Simulation summary

1. carbon bisulfide [P4_2/mnm], at 3 GPa: PET-MAD-S 1.6+D3(BJ) (machine-learned potential) wavenumber of the lowest-lying optical phonon at the Brillouin zone centre (negative if imaginary) 101.6 cm⁻¹
2. TiTaFePt [F-43m]: MACE-MPA-0 (machine-learned potential) wavenumber of the lowest-lying optical phonon at the Brillouin zone centre (negative if imaginary) 71.09 cm⁻¹
3. BaCaPCl [R3m]: PET-MAD-S 1.6 (machine-learned potential) wavenumber of the lowest-lying optical phonon at the Brillouin zone centre (negative if imaginary) 86.14 cm⁻¹
4. MgInAlTe4 [I-4]: LDA wavenumber of the lowest-lying optical phonon at the Brillouin zone centre (negative if imaginary) 53.04 cm⁻¹
5. CoNi12Li3 [P4/mmm]: PBEsol wavenumber of the lowest-lying optical phonon at the Brillouin zone centre (negative if imaginary) 83.32 cm⁻¹
6. BaSrHgPb [F-43m]: LDA wavenumber of the lowest-lying optical phonon at the Brillouin zone centre (negative if imaginary) 41.96 cm⁻¹
7. B4P2BiSb [P3m1]: PET-OMAD-S (machine-learned potential) wavenumber of the lowest-lying optical phonon at the Brillouin zone centre (negative if imaginary) 55.88 cm⁻¹
8. Ru2Co2Cu [I4mm]: PET-OMat-S (machine-learned potential) wavenumber of the lowest-lying optical phonon at the Brillouin zone centre (negative if imaginary) 103.0 cm⁻¹
9. Cr2ZrTi2CP4 [Imm2]: PET-OMat-S (machine-learned potential) wavenumber of the lowest-lying optical phonon at the Brillouin zone centre (negative if imaginary) -79.75 cm⁻¹
10. Mo2SnGe [R3m]: PET-OMat-S (machine-learned potential) wavenumber of the lowest-lying optical phonon at the Brillouin zone centre (negative if imaginary) 97.69 cm⁻¹
11. C5H10N2O6 [P2_1], at 6 GPa: r2SCAN+D3(BJ) wavenumber of the lowest-lying optical phonon at the Brillouin zone centre (negative if imaginary) 75.41 cm⁻¹
12. B4P3As [I-42m], -3% uniaxial strain along [001]: PBEsol wavenumber of the lowest-lying optical phonon at the Brillouin zone centre (negative if imaginary) 250.6 cm⁻¹
13. Na2ZnSnCl6 [R3]: PBEsol wavenumber of the lowest-lying optical phonon at the Brillouin zone centre (negative if imaginary) 71.11 cm⁻¹
14. InAg2Sb [P4/mmm]: PET-OMAD-S (machine-learned potential) wavenumber of the lowest-lying optical phonon at the Brillouin zone centre (negative if imaginary) -66.90 cm⁻¹
15. BaLa2CdS5 [I4/mcm]: PET-OMat-S (machine-learned potential) wavenumber of the lowest-lying optical phonon at the Brillouin zone centre (negative if imaginary) 26.81 cm⁻¹
16. ScPb2NbO6 [P4/mmm]: PET-OMat-S (machine-learned potential) wavenumber of the lowest-lying optical phonon at the Brillouin zone centre (negative if imaginary) -202.3 cm⁻¹
17. WMoCo2 [P4/mmm]: SevenNet-l3i5 (machine-learned potential) wavenumber of the lowest-lying optical phonon at the Brillouin zone centre (negative if imaginary) 31.52 cm⁻¹
18. Rb2Sn2AsBi [P3m1]: PBEsol wavenumber of the lowest-lying optical phonon at the Brillouin zone centre (negative if imaginary) 28.66 cm⁻¹
19. zinc tin trioxide [P4/mbm]: PBEsol wavenumber of the lowest-lying optical phonon at the Brillouin zone centre (negative if imaginary) -195.1 cm⁻¹, optical absorption threshold at 10 per micron 2.866 eV, 589 nm reflectivity 17.68 %, index of refraction at 589 nm 2.423, k at 589 nm 0.238, index of refraction at 193 nm 2.377
20. Nb4Mn4Ni4Zn3Ga [P-43m]: MACE-MPA-0 (machine-learned potential) wavenumber of the lowest-lying optical phonon at the Brillouin zone centre (negative if imaginary) 63.69 cm⁻¹
21. C26H10F4S4 [P2_1/c], at 1 GPa: HSE06+D3(BJ) wavenumber of the lowest-lying optical phonon at the Brillouin zone centre (negative if imaginary) 22.88 cm⁻¹
22. Ta5Os [P4/mmm]: MACE-MPA-0 (machine-learned potential) wavenumber of the lowest-lying optical phonon at the Brillouin zone centre (negative if imaginary) 72.82 cm⁻¹
23. Ni2AgAl4 [R-3m]: EAM (force field) wavenumber of the lowest-lying optical phonon at the Brillouin zone centre (negative if imaginary) 86.40 cm⁻¹
24. C20H20AsF6O4S12 [P-1], at 4 GPa: rVV10 wavenumber of the lowest-lying optical phonon at the Brillouin zone centre (negative if imaginary) 48.00 cm⁻¹